Computed values

* amorphous TiO2, reaction Ti-O + HF → Ti-F + H-O of one molecule with one Ti-O bond, at one 1.79 Å bond picked for a low product, with the attacked Ti bonded to 5 O, and the leaving O to 2 Ti at an angle of 138° to the bond: transition-state theory on r²SCAN+rVV10 (remark: not checked against measurements; a learned potential made the glass; other bonds change too; the search is unsure in glasses with a metal; the attacked bond doesn't fully break; no tunnelling or back reaction) log10 of the rate constant in s⁻¹ (once the molecule is beside the bond, 400 °C) 8.6, log10 of the rate per bond in s⁻¹ (in equilibrium with the gas at 1 bar, 400 °C) 3.8, log10 of the rate constant in s⁻¹ (once the molecule is beside the bond, 900 °C) 10.4, log10 of the rate per bond in s⁻¹ (in equilibrium with the gas at 1 bar, 900 °C) 4.6
* orthorhombic Ni2Si (space group Pnma), Si excess of 0.2 at.%: r²SCAN + dilute-defect thermodynamics (remark: this method missed its lab check on diffusion in compounds; a lower path may exist) effective activation energy at 300 °C of diffusion by the divacancy, formation plus migration (along b) 3.67 eV
* amorphous SiO2 with 4.1 OH per nm², reaction C2H2N3* + H2O → triazole + OH* at a full inhibitor layer of 1,2,4-triazole (bound by triazole + OH* → C2H2N3* + H2O; 3.4 per nm²), 1.45 nm² cell, gas at 10 Pa: transition-state theory on ωB97M-V//r²SCAN+rVV10 (remark: r2SCAN+rVV10 missed its lab check on layers' densities and losses; one patch of a glass that a learned potential made; the slab has a lower form) Arrhenius activation energy of the reaction from the adsorbed state (250 °C) 0.32 eV, log10 of the rate constant of the reaction from the adsorbed state in s⁻¹ (250 °C) 10.1, log10 of the reverse rate constant in s⁻¹ (250 °C) 4.8, Arrhenius activation energy of desorption of the gaseous product (250 °C) 0.59 eV, log10 of the rate constant of desorption of the gaseous product in s⁻¹ (250 °C) 11.0, log10 of the reaction probability per collision (250 °C) -2.3
* gas-phase reaction between SiH3N(CH3)2 and OH yielding SiH3N(CH2)(CH3) and H2O by abstraction: ωB97X-D3(BJ) O-H distance (new bond in the second product) 0.96 Å, O-H Mayer bond order (new bond in the second product) 1.00, Hirshfeld charge on the O in the second product -0.33 e
* H at the coincidence interface of Cu(111) with bcc Ta(110), 0.78 nm² of interface per solute atom, supercell with 14:10 surface cells, rotation angle 10.2°, in-plane strains in Ta of 3.1% and -2.7%: r2SCAN (remark: not checked against measurements; an idealized interface, with no sites tried inside the Ta) segregation energy from an interstitial site in bulk Cu (negative if bound) (most stable site) -0.78 eV
* amorphous multicomponent oxide with In, Ga and Zn cations in a mole ratio of 1:1:2, O atom (bonded to 1 In, 1 Ga and 2 Zn; 4.00 Å from the defect) at an O vacancy (charge +2; the missing O was bonded to 2 In and 2 Zn; nearest metals Zn at 2.1 Å, In at 2.1 Å, In at 2.5 Å, Zn at 2.7 Å and Zn at 3.3 Å): r2SCAN (remark: such values missed their lab check; a learned potential made the glass) quadrupole coupling C_Q of ¹⁷O 3.27 MHz, field-gradient asymmetry η 0.32
* the reaction Ta(CH3O)3(NH3)* → Ta(CH3OH)(CH3O)2(NH2)* on N-terminated ε-TaN(10-11): r²SCAN+rVV10//rev-vdW-DF2 (remark: this method puts whole depositions too far uphill) reaction energy (each species adsorbed separately) 0.45 eV
* NO adsorbed on Si-terminated tetragonal MoSi2(112), 1.24 nm² surface supercell: rev-vdW-DF2 (remark: not checked against measurements) mean adsorption energy per adsorbate (negative if bound) (0.8 per nm²) -2.53 eV
* orthorhombic TiSi (space group Pnma), interstitial O atom, at 1 bar O2, assuming no compound formation: RPBE on rescaled r²SCAN geometries (remark: not checked against measurements; beyond the dilute limit, so only a formal value) log10 of the solubility in O atoms per host atom (100 °C) 6.2, log10 of the solubility in O atoms per host atom (400 °C) 1.4, log10 of the solubility in O atoms per host atom (800 °C) -0.8
* gaseous V(NH2)3, name: triamidovanadium: binary-encounter-Bethe (BEB) theory on Hartree-Fock orbitals with an ωB97M-V threshold (remark: not checked against measurements; Hartree-Fock's electronic state may differ from DFT's) peak total electron-impact ionization cross section 11.5 Å², electron energy at the peak of the ionization cross section 79 eV
* Cl-covered Si(110), reaction SiH3(g) + Cl* → SiH3Cl(g) (abstraction by a radical) at a surface Si atom, surface cell area 1.25 nm²: transition-state theory on RPBE//r²SCAN+rVV10 (remark: r2SCAN+rVV10 missed its lab check on barriers; a barrierless path may exist; includes the strain of a crowded layer) log10 of the rate of crossing the barrier in s⁻¹ (from the gas at 1 Torr, per free site, 400 °C) 2.3, log10 of the rate of crossing the barrier in s⁻¹ (from the gas at 1 Torr, per free site, 600 °C) 2.8, log10 of the rate of crossing the barrier in s⁻¹ (from the gas at 1 Torr, per free site, 800 °C) 3.2, log10 of the rate of crossing the barrier in s⁻¹ (from the gas at 1 Torr, per free site, 1000 °C) 3.4
* gaseous InMe(SiCl3), name: methyl(trichlorosilyl)indium: ωB97M-V//ωB97X-D3(BJ) (remark: not checked against measurements) adiabatic ionization energy 6.32 eV
* splitting of chemisorbed SiCl2F2 into adsorbed SiClF2 and a chlorine adatom on Si-terminated CoSi2(111): harmonic transition-state theory on rev-vdW-DF2 (remark: this method missed its lab check on barriers) log10 of the forward rate constant in s⁻¹ (200 °C) 1.2, log10 of the forward rate constant in s⁻¹ (300 °C) 3.1, log10 of the forward rate constant in s⁻¹ (400 °C) 4.5, log10 of the backward rate constant in s⁻¹ (300 °C, per site at unit coverages) -3.2, log10 of the reaction probability per collision from the gas (300 °C) -10.5
* aqueous conversion of [Zn(S2O3)(H2O)5] (octahedral, singlet, ligand bound by 1 S) to [Zn(S2O3)(H2O)3] (tetrahedral, singlet, ligand bound by 1 S), balanced by liquid water; ligand, in any protonation state: thiosulfate: LC-ωPBE-D3(BJ)/SMD//B3LYP-D4 with no outer waters (remark: not checked against measurements) standard Gibbs energy change at 25 °C -5.8 kJ/mol
* amorphous Al2O3 surface with an OH density of 7.2 nm⁻², reaction O-H* + BuCCH → O-(BuCCH·H)* (BuCCH = 1-hexyne), 10 Pa gas pressure, 1.11 nm² cell: transition-state theory on ωB97M-V//r²SCAN+rVV10 (remark: r2SCAN+rVV10 missed its lab check on sticking probabilities; includes a surface proton's move; one patch of a glass that a learned potential made; other bonds change too; the product can fall back, so it assumes a further step that takes 1 s; the slab has a lower form) log10 of the net rate per site in s⁻¹, ignoring competing reactions (150 °C) -11.4, log10 of the net rate per site in s⁻¹, ignoring competing reactions (250 °C) -9.7, log10 of the net rate per site in s⁻¹, ignoring competing reactions (350 °C) -10.0, log10 of the net rate per site in s⁻¹, ignoring competing reactions (450 °C) -10.7
* gas-phase ion-pair formation e⁻ + AgCl(PMe3) → Ag(PMe3)⁺ + Cl⁻ + e⁻: r²SCAN-D4//ωB97X-D3(BJ) (remark: not checked against measurements) thermochemical threshold energy at 0 K 6.23 eV
* bare monoclinic ZrO2(-111), top Zr atom (originally bonded to 6 O) carrying 1 Me2amd (the surface has 1 H on its O atoms; Me2amd = N,N'-dimethylacetamidinate), 1.33 nm² cell: r²SCAN+rVV10 Bader charge of the Zr atom 2.70 e, total Bader charge of the ligands -0.61 e, outward displacement of the Zr atom 0.08 Å, length of the Zr atom's shortest bond to the surface 2.11 Å, number of the Zr atom's remaining bonds to the surface 6
* pair of neutral Mg and Ba atoms in vacuum, lowest-energy electronic solution found, vs. two non-interacting atoms: scalar-relativistic MP2 (remark: not checked against measurements) interaction energy (2 Å apart) 6.578 eV, interaction energy (2.2 Å apart) 4.312 eV, interaction energy (2.4 Å apart) 3.044 eV, interaction energy (2.6 Å apart) 2.099 eV, interaction energy (2.8 Å apart) 1.470 eV, interaction energy (3 Å apart) 0.907 eV
* gaseous SiMe2(OAc), name: (acetato)dimethylsilicon: ωB97M-V//ωB97X-D3(BJ) (remark: not checked against measurements) adiabatic electron affinity (the anion is rearranged) 1.29 eV
* 2H-MoTe2 (P63/mmc) with As on 2.08% of the Te sites (5.4×10²⁰ cm⁻³), bulk layered crystal, periodic array of neutral dopants, at the undoped r2SCAN+rVV10 lattice, no spin-orbit coupling: r²SCAN on r²SCAN+rVV10 geometries (remark: not checked against measurements) shift on doping of the lowest level into which the valence band edge splits -0.316 eV, spectral weight of the lowest level into which the valence band edge splits 19 %, shift on doping of the second-lowest level into which the valence band edge splits 0.128 eV, spectral weight of the second-lowest level into which the valence band edge splits 79 %
* A15 Nb3Ga (space group Pm-3n), r2SCAN structure: r2SCAN (remark: the lattice has imaginary phonons at 295 K in one or more functionals) ballistic conductance per area (across the (001) plane) 0.941 ×10¹⁵ S/m², ballistic conductance per area (across the (110) plane) 1.00 ×10¹⁵ S/m², ballistic conductance per area (across the (111) plane) 1.03 ×10¹⁵ S/m²
* SiH3(NiPr2) on TiN(111) covered by a full layer of O at the positions the next N atoms would take, molecular adsorption, coverage 1.08 nm⁻²: vdW-DF2 (remark: not checked against measurements; an idealized termination; at best metastable, as a reacted form is lower in r2SCAN+rVV10; a bond of the surface opens) adsorption energy (negative if bound) -1.21 eV
* clean (110)-oriented RuAl surface, C atom (bonded to O and 2 C, and to Ru of the surface; one of 2 alike) of intact adsorbed hexafluoroacetylacetone (enol), θ = 1.00 nm⁻²: r²SCAN+rVV10 bond length C-O 1.42 Å, shortest bond length C-C 1.44 Å, longest bond length C-C 1.51 Å, bond length C-Ru (to the surface) 2.13 Å, height above the adsorbate-free surface's top heavy atom 2.2 Å
* orthorhombic SrAu3Al2 (space group Pnma), relaxed using the r2SCAN functional, b the shortest axis and a the longest: PBEsol product ρλ of resistivity and mean free path (constant mean free path, along a) 24.7 ×10⁻¹⁶ Ω m², product ρλ of resistivity and mean free path (constant mean free path, along b) 19.2 ×10⁻¹⁶ Ω m², product ρλ of resistivity and mean free path (constant mean free path, along c) 21.7 ×10⁻¹⁶ Ω m², product ρλ of resistivity and mean free path (constant mean free path, from the conductivity's mean over directions) 21.6 ×10⁻¹⁶ Ω m²
* monoclinic Al7BN8 (space group Cm), Sn-for-Al substitution, ordered alloy, Wyckoff position 4b coordinated by 4 N atoms at 1.90 Å on average, in the growth limit that minimizes the defect formation energy, with Sn and Al chemical potentials of 0 and -2.23 eV referenced to the pure elements: r²SCAN with HSE06 band edges (remark: the host itself is unstable; the chemical potentials are unsure; not checked against measurements) formation energy with Fermi level at valence band top (charge +1) -0.66 eV, formation energy with Fermi level at valence band top (charge 0) 3.21 eV, formation energy with Fermi level at valence band top (charge -1) 7.24 eV, formation energy with Fermi level in mid gap 1.89 eV
* B2 YAu (space group Pm-3m), r2SCAN structure: r²SCAN + SOC + Boltzmann transport with a constant mean free path (remark: the same calculation in r2SCAN missed its lab check) apparent carrier density from the size of the mean Hall coefficient at 295 K 38.7 ×10²² cm⁻³, Hall mobility at 295 K per nm of mean free path 0.121 cm²/(V s)
* amorphous carbon-doped silicon oxide (SiCOH) with a methyl/Si molar ratio of unity (represented by Si22C22O33H66), one NH3 molecule, bottleneck geometry for a single cell: centre to nearest atom of the empty glass 1.51 Å, shortest guest–glass separation H···H 2.10 Å: PBE0-D3(BJ) on r²SCAN+rVV10 geometries (remark: not checked against measurements; the glass is a bond-switching model; one of the path's saddles is unconfirmed, so the barrier may be too low) barrier to permeation (highest point of the easiest path through the glass, relative to the free gas) -0.03 eV, barrier to diffusion (highest point of the easiest path through the glass, relative to the lowest site) 0.33 eV
* the gas-phase dissociative ionization e⁻ + NiCl(OH) → Ni(OH) + Cl⁺ + 2 e⁻: r²SCAN-D4//ωB97X-D3(BJ) (remark: not checked against measurements) thermochemical threshold energy at 0 K 17.50 eV
* amorphous InGaZnO4 surface with an OH density of 6.9 nm⁻², MoO2Cl2 adsorbed on a full inhibitor layer of aniline (bound by aniline + OH* → C6H6N* + H2O; 4.3 per nm²), 10 Pa gas pressure, 1.16 nm² cell: transition-state theory on r²SCAN+rVV10 (remark: not checked against measurements; one patch of a glass that a learned potential made; the slab has a lower form; with estimated vibrations) log10 of the equilibrium fractional coverage by the intact molecule, ignoring reactions (400 °C) -8.7
* dissociative electron ionisation of an isolated SiHFClI molecule giving neutral SiFClI, H⁺ and 2 outgoing electrons: ωB97M-V//ωB97X-D3(BJ) (remark: not checked against measurements) thermochemical threshold energy at 0 K 17.33 eV
* monolayer h-BN, reaction HfCl4 → HfCl3* + Cl* (dissociative adsorption), 1.35 nm² surface cell: r²SCAN+rVV10 (remark: the saddle may be that of another motion; charges from the smooth valence density) total Bader charge of the atoms that came from the gas (at the transition state) -0.07 e
* pair of neutral Na and Xe atoms in vacuum, lowest-lying state found, unrestricted orbitals: scalar-relativistic r²SCAN expectation value of S² (3.25 Å apart) 0.75, expectation value of S² (3.5 Å apart) 0.75, expectation value of S² (3.75 Å apart) 0.75